Simulation summary

* c-indium oxide, Ti_In-N_O associate, charge +3, spin 1/2, on the In site with 6 O at a mean 2.19 Å, about C1 symmetry, nucleus: In with 5 O at 2.11 to 2.18 Å, 2.63 Å from the atom with the most spin: DD-PBE0 on HSE06 geometries (remark: the isotropic part lacks core polarization) isotropic part of the ¹¹⁵In hyperfine interaction -39.0 MHz, axial component of the ¹¹⁵In hyperfine tensor, (A∥ − a_iso)/2 7.00 MHz
* 4H-silicon carbide (P63mc), Sc_Si-O_C associate, hk configuration, C(h) and Si(k) sites, total magnetic moment 1 μ_B for q = 0 and 0 μ_B for q = -1: r²SCAN (remark: such barriers missed their lab check, and real ones can be far lower) classical electron capture barrier at charge 0 from the configuration coordinate diagram 0.02 eV, Marcus activation energy for electron capture by the defect in charge state 0 0.02 eV, Marcus activation energy for hole capture by the defect in charge state -1 1.39 eV
* an SnS-type monolayer of Pb2STe (Pb and S above, Pb and Te below), second-lowest form kept from a search in a 2×2 cell, on the polar form's lattice, space group Cmm2: r²SCAN+rVV10 (remark: not checked against measurements; only roughly relaxed, and may have returned to the polar or another known form) energy difference ΔE relative to the polar phase -2.00 meV per 4-atom cell, magnitude of the electrostatic potential step across it 0.23 V, vertical distance between the topmost and bottommost atoms 2.99 Å
* palladium silicide (P-62m), structure type Fe2P, tensile axis ∥ [10-10], other σij = 0: r²SCAN transverse strain perpendicular to the loading direction and to [-12-10] at 1% tensile strain -0.5 %, transverse strain perpendicular to the loading direction and to [-12-10] at 2.5% tensile strain -1.4 %
* Ni5Al3 (Cmmm), O at a vacancy of Ni near Ni on Al's site, replacing one 2b Al atom, with the a axis shorter than b: r²SCAN + defect scattering theory (remark: not checked against measurements; probably only metastable against splitting into two defects; another form has nearly the same energy; it's magnetic in only some functionals) Tr(Δρ0)/(3c) (c → 0) 39.3 μΩ cm per at.%, a-axis residual resistivity per atomic percent in the dilute limit 31.2 μΩ cm per at.%, residual resistivity increase per at.% of defects along [010], dilute limit 53.4 μΩ cm per at.%, specific residual resistivity along the c axis (dilute limit) 33.3 μΩ cm per at.%
* amorphous oxide of In and Ga in the atomic ratio 1:2, O atom (bonded to 1 In and 2 Ga; 3.21 Å from the defect) at an O vacancy (charge +2; the missing O was bonded to 2 Ga; nearest metals Ga at 2.2 Å, Ga at 2.7 Å, Ga at 2.9 Å, In at 3.4 Å and In at 3.5 Å): LAK on r²SCAN geometries (remark: such values missed their lab check; a learned potential made the glass) nuclear quadrupole coupling constant C_Q of ¹⁷O 5.21 MHz
* gaseous ZrCl3(hfac)⁻, doublet, anion of: trichloro(hexafluoroacetylacetonato)zirconium: ωB97X-D3(BJ) Hirshfeld charge q(Zr) 0.65 e, algebraically smallest Hirshfeld charge of an individual chlorine atom -0.32 e, max. Hirshfeld charge on one Cl atom -0.27 e, Hirshfeld fragment charge of the 1,1,1,5,5,5-hexafluoropentane-2,4-dionato ligand -0.78 e, Hirshfeld spin population on the Zr atom 0.05, spin population (Hirshfeld) of each chlorine atom 0.01
* elementary step AlI3(ads) + CuI(ads) → AlI4(ads) + Cu(ads) on θ-CuAl2(101) (Al/Cu termination): harmonic transition-state theory on RPBE//rev-vdW-DF2 (remark: further bonds break past the saddle) log₁₀(k1/s⁻¹), forward step, per site with θ = 1 for each adsorbed reactant, T = 200 °C 5.0, log₁₀(k1/s⁻¹), forward step, per site with θ = 1 for each adsorbed reactant, T = 300 °C 6.4, log₁₀(k1/s⁻¹), forward step, per site with θ = 1 for each adsorbed reactant, T = 400 °C 7.3, base-10 logarithm of the per-site reverse rate constant in s⁻¹ at 300 °C and unit coverages 13.1
* a Si dangling bond (backed by three Si) near the interface of HfO2 on Si(001), 0.7 Å into the Si from interface 2, the lower (001) face of Si against HfO2, total charge 0, reaction: Si-H + HCl → Si-Cl + H2: HISS (remark: one path at one site in one model; not checked against measurements) ΔE(∞), reactants and products each at infinite separation -0.77 eV
* beta-Si3N4 (P63/m), Mg on Si's site next to P on Si's site, charge 0, spin 1/2, about C1 symmetry, nucleus: Mg with 4 N at 1.92 to 2.00 Å, part of the defect, 2.0 Å from the atom with the most spin: PBEsol on HSE06 geometries (remark: the sign means little, as η is near 1) ²⁵Mg quadrupolar coupling constant CQ -6.76 MHz
* gas-phase oxidative addition Rh(C2H4)2(acac) + GeH4 → RhH(C2H4)2(GeH3)(acac), acac: acetylacetonate: ωB97X-D3(BJ) (remark: a species has a lower, rearranged form) S(products) − S(reactants) at 298 K and 1 bar -132.5 J/(mol K), ΣZPE(products) − ΣZPE(reactants) 7.1 kJ mol⁻¹
* aqueous oxidation of the Si-H bond of Si-H on the dimer of a nine-atom cage cut from Si(100) and capped with H (a cluster model of silicon) by H2SO5, 1 mol dm⁻³ preassociated etchant, 3 further water molecules treated explicitly, oxidation in one elementary step: ωB97M-V/SMD//B3LYP-D4 (remark: this method missed its lab check; probably too high, as this functional overestimates saddles with a long O-O bond) relative Gibbs energy of the TS referenced to separated reactants (Si-O forms, H-O forms, Si-H breaks, O-O breaks, H transfers, 25 °C) 138.3 kJ mol⁻¹